First-principles data

We ran PBEsol on the neutral point defect V_Sb in Pd5Cu2Sb [C2/m, #12] (32 atoms/cell) (remark: doubtful: the average over energy may be far from the value at the Fermi level itself, and can even change the other way) and found that its near-Fermi-level density of states (DOS, window half-width ≈ 0.4 eV) is 0.732 states/eV per atom. When the point defect Sr_Ba in BaRh2Zn2 [I4/mmm, #139] (substitution level 1/5) is calculated with HSE03, the near-Fermi-level density of states (DOS, window half-width ≈ 0.4 eV) is 0.291 states/eV per atom. We ran r2SCAN on As4Se3O4 [Amm2] and found that its near-Fermi-level density of states (DOS, window half-width ≈ 0.4 eV) is 0.075 states/eV per atom. When the point defect Au_Cu in MgCu2SbS4 [I-42m, #121] (substitution level 1/8) is calculated with OFR2 (remark: doubtful: the average over energy may be far from the value at the Fermi level itself, and can even change the other way), the near-Fermi-level density of states (DOS, window half-width ≈ 0.4 eV) is 0.328 states/eV per atom. When the point defect Ag_Mg in MgRh2In [Fm-3m, #225] (12.5% Ag doping) is calculated with BLYP, the near-Fermi-level density of states (DOS, window half-width ≈ 0.4 eV) is 0.417 states/eV per atom. We ran r²SCAN+SOC on a neutral C interstitial in HfRh2Zn [P4/mmm] (32-atom cell) and found that its near-Fermi-level density of states (DOS, window half-width ≈ 0.4 eV) is 0.271 states/eV per atom. We ran HSE12 on Co4AgSe8 [F-43m, #216] and found that its near-Fermi-level density of states (DOS, window half-width ≈ 0.4 eV) is 0.316 states/eV per atom. We ran HSE06 on PtPd9Ag2 [P4/mmm, #123] and found that its near-Fermi-level density of states (DOS, window half-width ≈ 0.4 eV) is 0.929 states/eV per atom.